Relaxed structures from a DFT study of Fe on Ga's site next to interstitial Li in GaN (P63mc)

They can include metastable forms and reference structures, such as a clean host or a free molecule. Learned potentials proposed many of the starting structures, and made any amorphous part.

A periodic cell (FeGa149LiN150, charge +1, net moment 5 μB), relaxed in HSE06:
301
Lattice="15.9242 0 0 -7.9621 13.7908 0 0 0 15.534" pbc="T T T"
Ga -0.002 1.843 0
Ga 3.184 1.839 -0.001
Ga 6.372 1.84 -0.001
Ga 9.553 1.838 -0.001
Ga 12.738 1.839 -0.001
Ga -1.59 4.594 0
Ga 1.589 4.596 -0.001
Ga 4.766 4.583 0.004
Ga 11.155 4.583 0.003
Ga -3.167 7.35 0.005
Ga -0.001 7.355 -0.001
Ga 3.166 7.354 0.004
Ga -1.587 10.117 0
Ga 1.594 10.116 -0.001
Ga -6.366 12.89 0.004
Ga -3.18 12.875 0
Ga 3.183 12.871 -0.001
Ga 6.361 12.887 0.003
Ga 6.3 7.316 0.058
Ga 9.615 7.314 0.055
Ga 7.957 10.187 0.055
N 9.554 1.841 1.95
N 7.961 4.604 1.945
N 4.783 10.11 1.945
N 0 12.872 1.948
N 3.186 12.871 1.95
N -0.001 1.839 1.952
N 3.184 1.839 1.951
N 6.37 1.841 1.95
N 12.738 1.839 1.951
N -1.593 4.597 1.952
N 1.592 4.597 1.952
N 4.776 4.597 1.954
N 11.147 4.597 1.954
N -3.184 7.354 1.954
N -0.001 7.355 1.951
N 3.183 7.355 1.954
N 6.363 7.352 1.978
N 9.558 7.351 1.976
N -4.783 10.111 1.953
N -1.593 10.113 1.95
N 1.594 10.113 1.95
N 7.96 10.119 1.976
N -6.371 12.874 1.954
N -3.186 12.872 1.95
N 6.369 12.872 1.954
Ga 1.592 0.924 2.591
Ga 4.777 0.921 2.587
Ga 7.962 0.919 2.586
Ga 11.147 0.92 2.587
Ga 14.33 0.923 2.59
Ga -0.001 3.678 2.589
Ga 3.181 3.676 2.59
Ga 6.369 3.677 2.589
Ga 9.554 3.677 2.589
Ga 12.741 3.675 2.59
Ga -1.589 6.434 2.591
Ga 1.588 6.434 2.59
Ga 4.762 6.427 2.607
Ga 7.961 6.43 2.607
Ga 11.16 6.428 2.607
Ga -3.181 9.193 2.59
Ga 0.001 9.194 2.587
Ga 3.184 9.194 2.589
Ga 6.363 9.197 2.607
Ga 9.556 9.196 2.607
Ga -4.777 11.957 2.59
Ga -1.592 11.953 2.587
Ga 1.591 11.953 2.586
Ga 4.776 11.953 2.589
Ga 7.961 11.968 2.607
N 1.591 0.92 4.542
N 4.776 0.92 4.539
N 7.961 0.92 4.537
N 11.147 0.92 4.538
N 14.331 0.92 4.541
N -0.001 3.678 4.541
N 3.184 3.678 4.542
N 6.37 3.679 4.541
N 9.553 3.679 4.54
N 12.739 3.678 4.541
N -1.593 6.435 4.542
N 1.591 6.436 4.542
N -3.186 9.193 4.542
N 0 9.193 4.538
N 3.186 9.194 4.541
N -4.779 11.953 4.542
N -1.593 11.952 4.538
N 1.592 11.952 4.537
N 4.777 11.951 4.54
N 4.775 6.435 4.551
N 7.961 6.436 4.551
N 11.147 6.435 4.551
N 6.369 9.194 4.552
N 9.552 9.193 4.552
N 7.961 11.954 4.551
Ga -0.001 1.84 5.178
Ga 3.184 1.839 5.177
Ga 6.369 1.838 5.173
Ga 9.554 1.837 5.173
Ga 12.738 1.839 5.177
Ga -1.592 4.596 5.178
Ga 1.591 4.597 5.178
Ga 4.775 4.594 5.18
Ga 7.961 4.594 5.182
Ga 11.148 4.594 5.18
Ga -3.182 7.355 5.181
Ga -0.001 7.355 5.177
Ga 3.18 7.356 5.18
Ga 6.367 7.354 5.187
Ga 9.555 7.354 5.187
Ga -4.775 10.115 5.179
Ga -1.591 10.115 5.174
Ga 1.591 10.115 5.173
Ga 4.774 10.115 5.182
Ga 7.961 10.116 5.187
Ga -6.369 12.875 5.181
Ga -3.184 12.873 5.174
Ga 0 12.872 5.174
Ga 3.183 12.872 5.173
Ga 6.367 12.874 5.18
N -0.001 1.839 7.13
N 3.184 1.839 7.129
N 6.369 1.838 7.126
N 9.554 1.838 7.126
N 12.739 1.839 7.129
N -1.593 4.597 7.13
N 1.591 4.597 7.13
N 4.775 4.597 7.132
N 7.961 4.596 7.135
N 11.147 4.597 7.131
N -3.185 7.354 7.132
N -0.001 7.355 7.129
N 3.183 7.354 7.132
N 6.369 7.355 7.14
N 9.553 7.355 7.14
N -4.777 10.114 7.133
N -1.592 10.114 7.126
N 1.591 10.114 7.126
N 4.776 10.114 7.135
N 7.961 10.113 7.14
N -6.371 12.873 7.132
N -3.184 12.872 7.126
N -0.001 12.872 7.126
N 3.183 12.872 7.126
N 6.369 12.873 7.131
Ga 1.591 0.922 7.765
Ga 4.776 0.92 7.761
Ga 7.961 0.919 7.761
Ga 11.146 0.92 7.761
Ga 14.331 0.922 7.765
Ga -0.001 3.678 7.765
Ga 3.182 3.677 7.765
Ga 6.365 3.673 7.76
Ga 9.557 3.673 7.76
Ga 12.74 3.677 7.765
Ga -1.591 6.435 7.765
Ga 1.59 6.435 7.765
Ga 4.774 6.434 7.767
Ga 7.961 6.434 7.768
Ga 11.149 6.434 7.766
Ga -3.181 9.193 7.76
Ga -0.001 9.194 7.761
Ga 3.179 9.193 7.76
Ga 6.367 9.195 7.768
Ga 9.556 9.195 7.768
Ga -4.776 11.957 7.76
Ga -1.592 11.953 7.761
Ga 1.591 11.953 7.761
Ga 4.774 11.957 7.76
Ga 7.961 11.955 7.766
N 1.591 0.92 9.719
N 4.775 0.92 9.715
N 7.961 0.919 9.715
N 11.147 0.92 9.715
N 14.331 0.92 9.719
N -0.001 3.678 9.718
N 3.183 3.678 9.719
N 6.363 3.672 9.713
N 9.559 3.672 9.713
N 12.739 3.678 9.719
N -1.593 6.435 9.719
N 1.591 6.435 9.719
N 4.777 6.436 9.724
N 7.961 6.431 9.73
N 11.146 6.436 9.723
N -3.179 9.192 9.713
N -0.001 9.193 9.715
N 3.177 9.192 9.713
N 6.364 9.196 9.73
N 9.557 9.196 9.73
N -4.776 11.959 9.713
N -1.593 11.953 9.715
N 1.591 11.952 9.715
N 4.775 11.96 9.713
N 7.961 11.952 9.723
Ga 6.368 1.834 10.349
Ga 9.555 1.834 10.349
Ga 7.961 4.576 10.326
Ga 6.366 7.354 10.35
Ga 9.556 7.353 10.348
Ga -4.761 10.124 10.327
Ga -1.588 10.115 10.348
Ga 1.586 10.115 10.349
Ga 4.758 10.124 10.326
Ga 7.961 10.117 10.348
Ga -3.181 12.875 10.348
Ga -0.001 12.872 10.35
Ga 3.18 12.875 10.349
Ga -0.001 1.84 10.352
Ga 3.184 1.839 10.352
Ga 12.738 1.839 10.352
Ga -1.592 4.596 10.352
Ga 1.59 4.596 10.353
Ga 4.774 4.594 10.352
Ga 11.148 4.594 10.351
Ga -3.182 7.354 10.351
Ga -0.001 7.355 10.352
Ga 3.181 7.355 10.352
Ga -6.37 12.875 10.35
Ga 6.367 12.875 10.351
N -0.001 1.839 12.306
N 3.184 1.838 12.306
N 6.367 1.831 12.304
N 9.555 1.831 12.304
N 12.738 1.839 12.306
N 7.961 4.545 12.285
N -1.593 4.597 12.306
N 1.592 4.597 12.307
N 4.779 4.599 12.308
N 11.144 4.598 12.308
N -3.188 7.355 12.307
N -0.001 7.356 12.306
N 3.186 7.356 12.308
N 6.382 7.363 12.325
N 9.541 7.36 12.322
N -4.736 10.138 12.287
N -1.585 10.117 12.303
N 1.584 10.116 12.304
N 4.731 10.139 12.285
N 7.959 10.1 12.322
N -6.372 12.869 12.307
N -3.179 12.877 12.303
N 0 12.872 12.304
N 3.178 12.877 12.304
N 6.369 12.869 12.308
Ga 1.591 0.923 12.941
Ga 4.776 0.92 12.943
Ga 7.961 0.916 12.941
Ga 11.147 0.92 12.942
Ga 14.332 0.923 12.941
Ga -0.001 3.678 12.942
Ga 3.181 3.677 12.941
Ga 6.355 3.657 12.942
Ga 9.567 3.657 12.942
Ga 12.742 3.677 12.941
Ga 7.961 6.339 12.868
Ga -1.591 6.433 12.941
Ga 1.589 6.433 12.941
Ga 4.771 6.433 12.946
Ga 11.151 6.433 12.945
Ga -3.16 9.191 12.939
Ga -0.001 9.193 12.943
Ga 3.159 9.192 12.942
Ga 6.285 9.243 12.869
Ga 9.63 9.238 12.868
Ga -4.768 11.976 12.939
Ga -1.59 11.954 12.94
Ga 1.589 11.954 12.941
Ga 4.766 11.974 12.942
Ga 7.961 11.958 12.945
Li 7.947 8.266 14.152
N 1.59 0.927 14.895
N 4.779 0.923 14.896
N 7.962 0.921 14.894
N 11.146 0.92 14.896
N 14.33 0.924 14.894
N -0.001 3.678 14.895
N 3.18 3.675 14.894
N 6.37 3.685 14.894
N 9.552 3.685 14.894
N 12.741 3.675 14.894
N -1.588 6.431 14.895
N 1.587 6.434 14.894
N 4.755 6.424 14.9
N 11.165 6.425 14.9
N 7.957 6.467 14.877
N -3.176 9.185 14.891
N 0.004 9.194 14.896
N 3.191 9.191 14.894
N 6.394 9.175 14.877
N 9.5 9.163 14.869
N 4.782 11.947 14.894
N -4.781 11.965 14.891
N -1.593 11.953 14.894
N 1.593 11.952 14.894
N 7.961 11.974 14.9
Ga 7.96 4.601 15.53
Fe -4.789 10.107 15.522
Ga 4.779 10.111 15.53
Ga 0.001 12.873 15.531

A periodic cell (FeGa149LiN150, net moment 4 μB), relaxed in HSE06:
301
Lattice="15.9242 0 0 -7.9621 13.7908 0 0 0 15.534" pbc="T T T"
Ga 3.248 1.775 0.048
Ga 6.388 1.836 0.005
Ga 9.55 1.84 0
Ga 7.956 4.597 -0.001
Ga 1.569 4.684 0.048
Ga 6.367 7.35 -0.001
Ga -3.19 7.355 0
Ga -0.012 7.37 0
Ga 3.191 7.372 0.005
Ga -4.78 10.11 0
Ga -1.595 10.112 -0.001
Ga 1.592 10.116 -0.001
Ga 4.775 10.109 0
Ga -3.178 12.854 0
Ga 0.002 12.87 -0.001
Fe -0.143 1.756 0.125
N -1.588 4.598 1.949
N 4.769 4.592 1.946
N -6.367 12.875 1.949
N 3.197 1.832 1.977
N 6.373 1.838 1.957
N 9.553 1.839 1.953
N 12.739 1.838 1.954
N 1.592 4.612 1.977
N 7.958 4.596 1.951
N 11.147 4.596 1.952
N -3.187 7.355 1.953
N -0.001 7.358 1.954
N 3.186 7.359 1.957
N 6.367 7.353 1.951
N 9.552 7.354 1.951
N -4.778 10.112 1.953
N -1.594 10.113 1.952
N 1.592 10.114 1.953
N 4.777 10.112 1.953
N 7.961 10.114 1.952
N -3.183 12.869 1.954
N 0 12.871 1.953
N 3.185 12.872 1.951
N 6.368 12.872 1.954
N 0.006 1.843 2.09
Ga 1.593 0.916 2.615
Ga 4.79 0.912 2.605
Ga 7.966 0.918 2.591
Ga 11.148 0.92 2.588
Ga 14.329 0.918 2.615
Ga -0.003 3.681 2.615
Ga 3.182 3.676 2.598
Ga 6.367 3.677 2.587
Ga 9.554 3.677 2.586
Ga 12.744 3.676 2.584
Ga -1.594 6.434 2.586
Ga 4.775 6.434 2.587
Ga 7.961 6.435 2.587
Ga 11.145 6.435 2.586
Ga 1.592 6.451 2.605
Ga -3.186 9.193 2.588
Ga -0.001 9.197 2.589
Ga 3.186 9.198 2.591
Ga 6.369 9.194 2.586
Ga 9.553 9.193 2.586
Ga -1.591 11.95 2.589
Ga -4.78 11.952 2.586
Ga 1.594 11.953 2.587
Ga 4.778 11.953 2.588
Ga 7.962 11.957 2.584
N 7.963 0.919 4.543
N 11.145 0.919 4.542
N 3.183 3.677 4.55
N 6.368 3.678 4.54
N 9.553 3.678 4.539
N 12.74 3.678 4.542
N -1.594 6.438 4.542
N 4.776 6.434 4.54
N 7.961 6.435 4.539
N 11.145 6.436 4.539
N -3.185 9.194 4.54
N 0 9.196 4.542
N 3.184 9.195 4.543
N 6.369 9.193 4.539
N 9.554 9.192 4.539
N -4.776 11.95 4.542
N -1.591 11.951 4.542
N 1.592 11.952 4.541
N 4.776 11.95 4.542
N 7.963 11.952 4.542
N 1.604 0.913 4.57
N 4.782 0.917 4.552
N 14.321 0.914 4.568
N 0 3.691 4.57
N 1.593 6.441 4.553
Ga 0 1.839 5.172
Ga 3.189 1.837 5.189
Ga 6.373 1.839 5.18
Ga 9.555 1.839 5.176
Ga 12.735 1.839 5.183
Ga -1.596 4.601 5.185
Ga 1.593 4.602 5.189
Ga 4.777 4.597 5.179
Ga 7.962 4.597 5.174
Ga 11.146 4.597 5.172
Ga -3.187 7.356 5.174
Ga -0.003 7.358 5.179
Ga 3.187 7.359 5.18
Ga 6.369 7.355 5.174
Ga 9.553 7.355 5.175
Ga -4.778 10.111 5.174
Ga -1.593 10.113 5.177
Ga 1.592 10.115 5.178
Ga 4.777 10.114 5.176
Ga 7.962 10.113 5.172
Ga -6.368 12.867 5.185
Ga -3.184 12.867 5.179
Ga 0.001 12.871 5.178
Ga 3.185 12.872 5.176
Ga 6.368 12.868 5.183
N 0.001 1.839 7.133
N 3.188 1.84 7.141
N 6.371 1.839 7.132
N 9.554 1.839 7.129
N 12.737 1.839 7.136
N -1.596 4.6 7.138
N 1.594 4.6 7.141
N 4.778 4.598 7.132
N 7.961 4.597 7.127
N 11.143 4.598 7.126
N -3.188 7.356 7.127
N -0.001 7.358 7.131
N 3.185 7.357 7.132
N 6.369 7.355 7.127
N 9.553 7.354 7.128
N -4.778 10.111 7.127
N -1.593 10.113 7.13
N 1.592 10.114 7.131
N 4.777 10.113 7.129
N 7.961 10.11 7.126
N -6.369 12.867 7.138
N -3.183 12.87 7.131
N 0 12.871 7.131
N 3.184 12.871 7.129
N 6.369 12.869 7.136
Ga 1.59 0.918 7.765
Ga 4.78 0.917 7.766
Ga 7.964 0.919 7.766
Ga 11.145 0.918 7.765
Ga 14.333 0.92 7.765
Ga -0.002 3.677 7.765
Ga 3.187 3.679 7.768
Ga 6.372 3.677 7.763
Ga 9.554 3.678 7.763
Ga 12.733 3.678 7.762
Ga -1.595 6.441 7.762
Ga 1.592 6.44 7.766
Ga 4.778 6.438 7.763
Ga 7.961 6.436 7.763
Ga 11.145 6.436 7.762
Ga -3.186 9.194 7.763
Ga 0 9.196 7.766
Ga 3.185 9.196 7.766
Ga 6.369 9.193 7.763
Ga 9.553 9.193 7.762
Ga -4.774 11.948 7.762
Ga 7.959 11.947 7.762
Ga -1.591 11.951 7.766
Ga 1.593 11.952 7.766
Ga 4.775 11.951 7.765
N 1.592 0.915 9.724
N 4.78 0.917 9.72
N 7.962 0.919 9.719
N 11.145 0.918 9.717
N 14.335 0.921 9.721
N -0.004 3.68 9.724
N 3.188 3.68 9.723
N 6.373 3.676 9.716
N 9.552 3.677 9.716
N 12.731 3.678 9.711
N -1.595 6.444 9.713
N 1.591 6.44 9.72
N 4.777 6.439 9.716
N 7.96 6.435 9.717
N 11.145 6.436 9.716
N -3.185 9.194 9.716
N 0 9.195 9.72
N 3.184 9.195 9.719
N 6.368 9.193 9.716
N 9.554 9.192 9.716
N -4.771 11.946 9.713
N 7.958 11.944 9.711
N -1.592 11.951 9.72
N 1.592 11.952 9.719
N 4.775 11.951 9.717
Ga 3.188 1.837 10.345
Ga 12.737 1.84 10.348
Ga -1.608 4.606 10.33
Ga 1.592 4.601 10.345
Ga 4.786 4.602 10.339
Ga -6.37 12.854 10.33
Ga 6.369 12.869 10.348
Ga 0.001 1.84 10.362
Ga 6.372 1.837 10.354
Ga 9.555 1.839 10.354
Ga 7.964 4.597 10.353
Ga 11.142 4.598 10.353
Ga -3.189 7.358 10.352
Ga -0.002 7.358 10.355
Ga 3.184 7.358 10.354
Ga 6.37 7.357 10.353
Ga 9.553 7.354 10.353
Ga -4.777 10.109 10.352
Ga -1.594 10.113 10.354
Ga 1.592 10.115 10.355
Ga 4.777 10.114 10.354
Ga 7.96 10.109 10.353
Ga -3.184 12.868 10.354
Ga 0.001 12.871 10.355
Ga 3.185 12.872 10.355
N 0.019 1.85 12.327
N 3.187 1.841 12.302
N 6.37 1.839 12.307
N 9.553 1.84 12.306
N 12.735 1.845 12.295
N -1.636 4.623 12.28
N 1.595 4.598 12.303
N 4.801 4.611 12.296
N 7.963 4.597 12.306
N 11.137 4.6 12.305
N -3.193 7.36 12.305
N -0.003 7.355 12.309
N 3.185 7.356 12.307
N 6.37 7.356 12.306
N 9.551 7.353 12.306
N -4.777 10.104 12.305
N -1.594 10.112 12.307
N 1.592 10.114 12.308
N 4.777 10.112 12.306
N 7.959 10.104 12.305
N -6.369 12.821 12.28
N -3.187 12.87 12.308
N 0 12.871 12.308
N 3.186 12.872 12.307
N 6.373 12.865 12.294
Ga 1.61 0.831 12.893
Ga 4.782 0.917 12.946
Ga 7.965 0.918 12.943
Ga 11.148 0.921 12.944
Ga 14.325 0.915 12.943
Ga -0.068 3.737 12.893
Ga 3.229 3.704 12.89
Ga 6.381 3.674 12.944
Ga 9.552 3.676 12.945
Ga 12.721 3.675 12.943
Ga 1.592 6.441 12.946
Ga 4.78 6.447 12.944
Ga 7.961 6.435 12.943
Ga 11.142 6.436 12.944
Ga -1.604 6.452 12.947
Ga -3.186 9.193 12.946
Ga 0 9.197 12.944
Ga 3.185 9.197 12.943
Ga 6.367 9.193 12.945
Ga 9.552 9.19 12.944
Ga -4.769 11.934 12.947
Ga 7.951 11.938 12.943
Ga -1.591 11.951 12.944
Ga 1.594 11.953 12.945
Ga 4.779 11.953 12.944
Li 1.491 2.7 14.305
N 1.664 0.905 14.855
N 4.817 0.903 14.899
N 7.965 0.917 14.896
N 11.123 0.919 14.895
N 14.228 0.859 14.852
N 0.024 3.747 14.855
N 3.138 3.651 14.884
N 6.357 3.675 14.897
N 9.549 3.679 14.898
N 12.739 3.678 14.894
N -1.599 6.445 14.897
N 4.769 6.427 14.897
N 7.958 6.433 14.895
N 11.143 6.436 14.896
N 1.598 6.479 14.899
N -3.187 9.193 14.898
N -0.002 9.201 14.896
N 3.184 9.198 14.896
N 6.368 9.188 14.898
N 9.552 9.191 14.896
N -4.773 11.942 14.897
N -1.587 11.947 14.896
N 4.764 11.932 14.895
N 1.591 11.951 14.897
N 7.962 11.952 14.894
Ga 12.723 1.83 15.528
Ga -1.575 4.589 15.523
Ga 4.756 4.585 15.527
Ga 11.148 4.596 15.532
Ga 9.551 7.353 15.532
Ga 7.962 10.115 15.532
Ga -6.368 12.891 15.524
Ga 3.185 12.872 15.53
Ga 6.353 12.862 15.528

A periodic cell (FeGa149LiN150, charge +1, net moment 5 μB), relaxed in DD-r2SCAN (18.4% exact exchange):
301
Lattice="15.8551 0 0 -7.9275 13.7309 0 0 0 15.4707" pbc="T T T"
Ga -0.002 1.835 0.001
Ga 3.171 1.831 0
Ga 6.345 1.832 0.001
Ga 9.512 1.83 0
Ga 12.683 1.831 0
Ga -1.583 4.574 0.001
Ga 1.583 4.576 0.001
Ga 4.746 4.563 0.005
Ga 11.107 4.563 0.005
Ga -3.152 7.317 0.006
Ga 0 7.323 0
Ga 3.153 7.322 0.005
Ga -1.579 10.073 0.001
Ga 1.588 10.072 0.001
Ga -6.338 12.835 0.006
Ga -3.165 12.82 0.001
Ga 3.17 12.815 0
Ga 6.334 12.831 0.005
Ga 6.274 7.284 0.059
Ga 9.572 7.282 0.056
Ga 7.922 10.142 0.056
N -0.001 1.831 1.945
N 3.171 1.831 1.944
N 6.343 1.834 1.943
N 9.513 1.833 1.943
N 12.684 1.831 1.943
N -1.586 4.577 1.945
N 1.585 4.577 1.944
N 4.756 4.577 1.947
N 7.927 4.585 1.939
N 11.099 4.577 1.947
N -3.17 7.322 1.947
N 0 7.324 1.944
N 3.17 7.323 1.947
N -1.585 10.069 1.943
N 1.588 10.069 1.943
N 4.762 10.066 1.939
N -6.343 12.818 1.947
N -3.171 12.816 1.943
N 0 12.816 1.941
N 3.172 12.815 1.943
N 6.342 12.816 1.947
N 6.336 7.32 1.97
N 9.517 7.32 1.969
N -4.762 10.067 1.95
N 7.926 10.075 1.969
Ga 1.585 0.92 2.582
Ga 4.757 0.917 2.578
Ga 7.928 0.915 2.577
Ga 11.099 0.916 2.577
Ga 14.269 0.919 2.581
Ga 0 3.662 2.58
Ga 3.168 3.66 2.581
Ga 6.342 3.661 2.58
Ga 9.513 3.661 2.58
Ga 12.686 3.66 2.581
Ga -1.582 6.406 2.582
Ga 1.582 6.407 2.581
Ga 4.742 6.4 2.598
Ga 7.927 6.402 2.598
Ga 11.112 6.4 2.597
Ga -3.167 9.153 2.582
Ga 0.001 9.154 2.578
Ga 3.17 9.154 2.58
Ga 6.336 9.157 2.598
Ga 9.515 9.155 2.599
Ga -4.756 11.905 2.582
Ga -1.585 11.901 2.578
Ga 1.585 11.901 2.577
Ga 4.756 11.901 2.58
Ga 7.927 11.916 2.597
N 1.585 0.916 4.524
N 4.756 0.916 4.521
N 7.927 0.916 4.52
N 11.099 0.916 4.52
N 14.269 0.916 4.524
N 0 3.662 4.523
N 3.17 3.662 4.524
N 6.343 3.663 4.523
N 9.512 3.663 4.523
N 12.684 3.662 4.524
N -1.585 6.408 4.524
N 1.585 6.408 4.524
N 4.755 6.407 4.534
N 7.927 6.408 4.534
N 11.099 6.408 4.533
N -3.171 9.154 4.525
N 0 9.154 4.521
N 3.173 9.154 4.523
N 6.342 9.154 4.534
N 9.511 9.153 4.536
N -4.757 11.901 4.525
N -1.586 11.901 4.52
N 1.585 11.901 4.52
N 4.757 11.899 4.523
N 7.927 11.901 4.533
Ga -0.001 1.832 5.158
Ga 3.171 1.831 5.157
Ga 6.342 1.83 5.154
Ga 9.513 1.83 5.154
Ga 12.684 1.831 5.157
Ga -1.585 4.577 5.158
Ga 1.584 4.577 5.158
Ga 4.755 4.574 5.161
Ga 7.927 4.574 5.163
Ga 11.1 4.574 5.16
Ga -3.168 7.323 5.161
Ga 0 7.324 5.157
Ga 3.167 7.324 5.161
Ga 6.34 7.322 5.168
Ga 9.514 7.322 5.168
Ga -4.754 10.071 5.16
Ga -1.584 10.071 5.155
Ga 1.584 10.071 5.154
Ga 4.753 10.071 5.163
Ga 7.927 10.072 5.168
Ga -6.341 12.819 5.161
Ga -3.169 12.817 5.155
Ga 0 12.816 5.154
Ga 3.169 12.816 5.154
Ga 6.34 12.819 5.16
N 0 1.831 7.102
N 3.17 1.831 7.101
N 6.342 1.83 7.098
N 9.513 1.83 7.097
N 12.684 1.831 7.101
N -1.586 4.577 7.102
N 1.585 4.577 7.102
N 4.755 4.577 7.104
N 7.927 4.576 7.107
N 11.099 4.577 7.103
N -3.171 7.322 7.104
N 0 7.323 7.101
N 3.17 7.322 7.104
N 6.342 7.323 7.112
N 9.512 7.323 7.112
N -4.756 10.07 7.106
N -1.585 10.07 7.098
N 1.584 10.07 7.098
N 4.755 10.07 7.107
N 7.927 10.069 7.112
N -6.343 12.817 7.104
N -3.17 12.817 7.098
N 0 12.816 7.098
N 3.17 12.816 7.097
N 6.342 12.817 7.103
Ga 1.585 0.918 7.735
Ga 4.756 0.916 7.731
Ga 7.927 0.915 7.731
Ga 11.098 0.916 7.731
Ga 14.269 0.918 7.735
Ga 0 3.662 7.735
Ga 3.169 3.661 7.735
Ga 6.338 3.658 7.73
Ga 9.516 3.657 7.73
Ga 12.685 3.661 7.735
Ga -1.584 6.407 7.735
Ga 1.583 6.407 7.735
Ga 4.754 6.406 7.737
Ga 7.927 6.406 7.739
Ga 11.101 6.406 7.737
Ga -3.166 9.153 7.73
Ga 0 9.154 7.731
Ga 3.165 9.153 7.73
Ga 6.34 9.155 7.739
Ga 9.515 9.155 7.738
Ga -4.755 11.905 7.73
Ga -1.585 11.901 7.731
Ga 1.584 11.901 7.731
Ga 4.754 11.906 7.73
Ga 7.927 11.903 7.737
N 1.585 0.916 9.68
N 4.755 0.916 9.676
N 7.927 0.915 9.677
N 11.099 0.916 9.676
N 14.27 0.916 9.68
N 0 3.662 9.68
N 3.17 3.662 9.681
N 6.336 3.656 9.674
N 9.518 3.656 9.674
N 12.684 3.662 9.68
N -1.586 6.407 9.68
N 1.585 6.407 9.681
N 4.757 6.408 9.686
N 7.927 6.403 9.692
N 11.097 6.408 9.685
N -3.165 9.152 9.675
N 0 9.153 9.676
N 3.163 9.152 9.674
N 6.337 9.156 9.692
N 9.516 9.156 9.692
N -4.755 11.907 9.675
N -1.585 11.901 9.676
N 1.585 11.901 9.677
N 4.754 11.908 9.674
N 7.927 11.9 9.685
Ga -0.001 1.832 10.312
Ga 3.171 1.831 10.311
Ga 6.34 1.826 10.308
Ga 9.514 1.826 10.308
Ga 12.684 1.831 10.311
Ga -1.585 4.576 10.312
Ga 1.584 4.576 10.312
Ga 4.754 4.574 10.311
Ga 7.927 4.555 10.285
Ga 11.1 4.574 10.311
Ga -3.168 7.322 10.31
Ga -0.001 7.324 10.311
Ga 3.167 7.323 10.311
Ga 6.339 7.322 10.31
Ga 9.515 7.321 10.308
Ga -4.739 10.08 10.287
Ga -1.58 10.071 10.307
Ga 1.58 10.071 10.308
Ga 4.737 10.08 10.285
Ga 7.926 10.073 10.308
Ga -6.342 12.819 10.31
Ga -3.167 12.82 10.307
Ga 0 12.816 10.309
Ga 3.167 12.82 10.308
Ga 6.34 12.819 10.311
N 7.927 4.524 12.235
N -4.714 10.094 12.239
N 4.71 10.096 12.235
N -0.001 1.831 12.257
N 3.171 1.83 12.257
N 6.34 1.823 12.254
N 9.514 1.823 12.255
N 12.683 1.831 12.257
N -1.586 4.577 12.257
N 1.585 4.577 12.257
N 4.758 4.579 12.259
N 11.096 4.578 12.259
N -3.174 7.323 12.257
N -0.001 7.324 12.257
N 3.173 7.325 12.259
N 6.355 7.331 12.277
N 9.499 7.328 12.273
N -1.577 10.073 12.253
N 1.578 10.072 12.254
N 7.924 10.055 12.273
N -6.344 12.813 12.257
N -3.164 12.821 12.253
N 0 12.816 12.255
N 3.165 12.821 12.255
N 6.341 12.813 12.259
Ga 7.927 6.309 12.817
Ga 6.256 9.204 12.817
Ga 9.589 9.198 12.817
Ga 1.584 0.919 12.89
Ga 4.756 0.916 12.892
Ga 7.927 0.912 12.889
Ga 11.099 0.916 12.891
Ga 14.27 0.919 12.89
Ga 6.328 3.641 12.891
Ga 9.526 3.641 12.89
Ga -0.001 3.662 12.891
Ga 3.167 3.661 12.89
Ga 12.687 3.661 12.89
Ga -1.583 6.405 12.89
Ga 1.582 6.406 12.89
Ga 4.751 6.405 12.894
Ga 11.103 6.405 12.894
Ga -3.144 9.151 12.887
Ga 0 9.154 12.892
Ga 3.146 9.153 12.891
Ga -4.746 11.926 12.887
Ga -1.582 11.902 12.889
Ga 1.582 11.902 12.889
Ga 4.745 11.922 12.89
Ga 7.927 11.906 12.894
Li 7.911 8.229 14.086
N 1.583 0.923 14.835
N 4.759 0.92 14.836
N 7.928 0.917 14.834
N 11.098 0.916 14.836
N 14.268 0.92 14.835
N 0 3.662 14.835
N 3.167 3.659 14.835
N 6.343 3.669 14.834
N 9.511 3.669 14.834
N 12.687 3.659 14.835
N -1.58 6.403 14.835
N 1.581 6.406 14.835
N 4.735 6.396 14.84
N 7.923 6.438 14.817
N 11.116 6.397 14.84
N -3.159 9.143 14.83
N 6.365 9.136 14.817
N 9.458 9.122 14.808
N 0.005 9.154 14.836
N 3.177 9.152 14.834
N -4.76 11.917 14.83
N -1.585 11.901 14.834
N 1.587 11.9 14.834
N 4.761 11.895 14.835
N 7.927 11.922 14.84
Ga 7.926 4.581 15.468
Fe -4.768 10.063 15.46
Ga 4.759 10.067 15.468
Ga 0.001 12.817 15.469
